(NH4)6Tl3Mg8RuF27 (P1), (110) surface by DFT-r2SCAN (remark: may be polar) => surface energy γ 0.85 J/m²
pyrochlore lanthanum hafnium oxide (111) by DFT-r2SCAN (remark: may be polar) => surface energy γ 1.57 J/m²
CsHfReN₄ (cesium hafnium rhenium nitride) (R-3m, no. 166), (0001) facet by r²SCAN+rVV10 => surface energy γ 0.20 J/m²
VO₂F (vanadium dioxyfluoride) (P2/c, no. 13), (101) facet by r²SCAN+rVV10 => surface energy γ 0.20 J/m²
Ni₂B (dinickel boride) (Cmce, no. 64), (100) facet, no spin by DFT-r2SCAN => surface energy γ 2.46 J/m²
BiCdIO₂ (100) (P4mm, no. 99) by r²SCAN+D4 (remark: perhaps lowered by a distortion) => surface energy γ 0.54 J/m²
Li₄N₁₆Re₃Ta₃W₄ (311) (Amm2, no. 38) by DFT-PBEsol (remark: may be polar) => surface energy γ 2.34 J/m²
RhPO₄ (rhodium(III) phosphate) (Pnma, no. 62), (010) facet by DFT-r2SCAN => surface energy γ 1.50 J/m²
Os4PbSb12 (Im-3), (301) surface by DFT-r2SCAN => surface energy γ 0.87 J/m²
Ba₄Ca₄F₁₉H₅Sr₄ (314) (C2, no. 5) by DFT-r2SCAN => surface energy γ 0.57 J/m²
B₂MoS₄ (10-11) (P-6, no. 174) by r²SCAN+rVV10 (remark: may be polar) => surface energy γ 1.21 J/m²
TlTaO₄ (thallium tantalum oxide) (P2/c, no. 13), (010) facet by DFT-r2SCAN => surface energy γ 0.64 J/m²
Ag₂Ga₃Mg₂NaS₈ (101) (P2, no. 3) by DFT-r2SCAN => surface energy γ 0.55 J/m²
Be₂GaGeN₅Si (051) (C222₁, no. 20) by DFT-r2SCAN => surface energy γ 2.40 J/m²
half-Heusler IrSnTa (110) by DFT-r2SCAN => surface energy γ 2.30 J/m²
LaScW₂N₆ (lanthanum scandium tungsten nitride) (C2/c, no. 15), (110) facet by DFT-r2SCAN (remark: perhaps lowered by a distortion) => surface energy γ 1.13 J/m²